First-principles data

HSE06 ΔSCF on r2SCAN+rVV10 geometries gives a C atom (in C5H8O2; bonded to O and 3 C; C-O 1.40 Å, C-C 1.50 to 1.52 Å) of reacted acetylacetone (enol) (turned into C6H11O2 (with CH3 from the slab, on Si)) on CH3-functionalized a-SiO2 with 4.1 Si-CH3 sites per nm² (adsorbed at a surface density of 0.69 × 10¹⁴ per cm²) (remark: not checked against measurements; one small patch, and a learned potential made the glass; other products may be lower) a C 1s binding energy shift vs. gas-phase acetylacetone (reference C bonded to O and 2 C, bond lengths to non-H atoms 1.25, 1.43 and 1.50 Å) of -1.95 eV.
HISS predicts that Sn on Hf's site in monoclinic HfO2 (space group P21/c) (net spin 1 μB at charge -1 and 0 μB at charge -2) (remark: one charge is never the lowest (negative U); this method missed its lab check) has a (-1/-2) double acceptor level above the valence band of 5.04 eV and a (-1/-2) double acceptor level below the conduction band of 1.53 eV.
LAK on r2SCAN geometries predicts that an O atom (bonded to 1 In, 1 Ga and 1 Zn; 2.64 Å from the defect) at an O vacancy (charge +2; the missing O was bonded to 2 In, 1 Ga and 1 Zn; nearest metals Ga at 2.0 Å, Zn at 2.0 Å, In at 2.2 Å, In at 2.7 Å and In at 2.8 Å) in amorphous InGaZnO4 of low density (5.53 g/cm³) (remark: such values missed their lab check; a learned potential made the glass) has a ¹⁷O quadrupole coupling constant (C_Q) of 5.25 MHz.
RPBE//rev-vdW-DF2 gives the reaction AlCpCl* → Al(Cp)* + Cl* on Al/Ni-terminated NiAl(110) (remark: this method puts whole depositions too far uphill) a reaction energy with each species adsorbed separately of -0.01 eV.
r2SCAN-D4//ωB97X-D3(BJ) gives the reactant complex of the gas-phase ligand exchange Pt(acac)2 + AlH3 → PtH(acac) + AlH2(acac) (singlet; acac: acetylacetonate) (remark: not checked against measurements) a ΔH_298 with respect to the isolated reactants of -79.3 kJ mol⁻¹.
transition-state theory on HSE06-D3(BJ)//r2SCAN+rVV10 predicts that the reaction Cl* + H* → HCl(g) (recombinative desorption) at the two atoms of the upper terrace's last dimer (Si-Cl and Si-H) on otherwise H-terminated Si(001)-(2×1) with rebonded SB steps (surface cell area 4.73 nm²) (remark: r2SCAN+rVV10 missed its lab check on barriers; a bare dimer is flat rather than buckled in some state; the products lie above the transition state) has a log10 of k in 1/s for the activated step at a temperature of 400 °C of -5.6, a log10 of k in 1/s for the activated step at a temperature of 600 °C of -1.1, a log10 of k in 1/s for the activated step at a temperature of 800 °C of 1.7 and a log10 of k in 1/s for the activated step at a temperature of 1000 °C of 3.6.
harmonic transition-state theory on r2SCAN+rVV10//rev-vdW-DF2 predicts that the reaction Zn(N(CH3)2)(C2H5)* → Zn(N(CH3)2)* + C2H5* on Mo(110) (remark: the same calculation in rev-vdW-DF2 missed its lab check on barriers) has a log₁₀ of the forward rate constant kf (s⁻¹) at 200 °C of 9.6, a log₁₀ of the forward rate constant kf (s⁻¹) at 300 °C of 9.9, a log₁₀ of the forward rate constant kf (s⁻¹) at 400 °C of 10.1, a 300 °C reverse rate constant per site at unit coverages, log10(k/s⁻¹) of 4.7 and a log10 of the reactive sticking probability at 300 °C of 0.0.
RPBE ΔSCF on r2SCAN+rVV10 geometries predicts that an O atom (in C4CrO4; bonded to C, and to Ru of the surface; O-C 1.21 Å, O-surface Ru 2.24 Å) of reacted Cr(CO)6 (split into C4CrO4 (on Ru) and 2 × CO (on Ru)) on clean Ru(0001) (adsorbed at a surface density of 0.99 × 10¹⁴ per cm²) (remark: not checked against measurements; other products may be lower) has an O 1s binding energy plus the adsorbate-free surface's work function minus the 1s binding energy of O bonded to C in gaseous Cr(CO)6 of -3.48 eV.
r2SCAN on r2SCAN+rVV10 geometries predicts that an S atom (in a molecule with no bond to the surface; bonded to 3 F) of intact adsorbed SF4 on amorphous Al2O3 surface at a coverage of 7.2 OH per nm² (adsorbed at a surface density of 0.90 × 10¹⁴ per cm²) (remark: one small patch, and a learned potential made the glass; the surface is metastable, as it has a lower form; partly dissociated, with a bond stretched by over 18%; at best metastable, as a reacted form is lower; less sure, as electrons probably drifted into a level that the hole pulls down; a charge-transfer final state, so the main line may lie higher) has a Q_Bader of S (final state, incl. core-hole charge) of 2.19 e and an increase in the adsorbate's Bader electron population with the core hole (an overestimate of the charge transfer) of 0.55.
r2SCAN+rVV10 predicts that Pt(PF3)4 adsorbed on the clean Cu(111) surface (coverage 1.14 per nm², reacted: split into PtP4F11 (on Cu) and F (on Cu), 1 P-F bond opened) (remark: this method missed its lab check; other products may be lower) has an E_ads for reactive adsorption from the gas phase (negative if exothermic) of -1.28 eV.
r2SCAN + Landauer transport gives Co substituting for Si at the (110) twin boundary in MnP-type NiSi (2.94 solute atoms per nm²) (remark: this method missed its lab check on pure metals' clean boundaries; what a magnetic solute adds depends strongly on the functional; may not be converged) a spin-up RA product of 3.19 fΩ m² and a specific resistance for spin-down electrons of 3.34 fΩ m².
HSE gives Sn on P's site in zinc-blende GaP (space group F-43m) a r_min(Sn–Ga), charge state q = +1 of 2.51 Å, a Sn off-site displacement, q = +1 of 0.09 Å, a r_min(Sn–Ga), charge state q = 0 of 2.49 Å, a Sn off-site displacement, q = 0 of 0.03 Å, a r_min(Sn–Ga), charge state q = -1 of 2.49 Å and a Sn off-site displacement, q = -1 of 0.02 Å.
r2SCAN+rVV10 + spin-orbit coupling gives substitutional niobium on the tungsten sublattice of a suspended 2H-WSe2 monolayer at 2% compressive biaxial strain (remark: depends on the cell's size; a carrier spreads over the cell; such values missed their lab check) an acceptor ionization energy (0/-1) of 0.41 eV, a (0/-1) acceptor level below the conduction band of 1.01 eV and a (0/-1) charge transition level relative to the vacuum level of -4.62 eV.
r²SCAN gives the recoil ejection of F from the surface of initially clean TiN(100) with 11.2 F atoms added per nm² (momentum imparted along the outward normal to the topmost atom, F, held to the surface by 1 F-Ti bond, 0.71 nm² surface cell at 0 K) (remark: not checked against measurements) an E_removal (neutral F to infinite separation, unrelaxed) of 5.57 eV.
r2SCAN-D4//ωB97X-D3(BJ) predicts that the gas-phase dissociation GaMe(OH)2 → GaMe(OH) + OH (remark: not checked against measurements) has a BDE at 0 K of 4.31 eV.
r2SCAN+rVV10 predicts that a single Ir atom on free-standing 1L 1H-MoS2 with one S vacancy in the upper face at ε = +2% (biaxial tension) (saddle-point geometry for through-sheet diffusion) has a sheet distortion energy (E_dist) of 4.67 eV.